First-principles data

In2SbP in P-4m2 by PBE+D3(BJ) => atomic volume 30 Å³/atom